Simulation summary

Crystal; Case; Theory; Remark; Zr 3d5/2 BE (vs. E_vac of the adsorbate-free surface, one-point calibration to experiment) [eV]
bare m-ZrO2(001) surface; "surface Zr atom (bonded to 4 O, and to O of the adsorbate; 0.8 Å below the adsorbate-free surface's top heavy atom) beside reacted EtOH (split into C2H5O (on Zr) and H (on O)), coverage 0.93 × 10¹⁴ cm⁻²"; HSE06 ΔSCF on r2SCAN+rVV10 geometries; "its lab check passed, but had no case like this; the surface is metastable, as it has a lower form; its calibration, in a metal, may not carry over; other products may be lower; less sure for a transition metal in a compound"; 186.93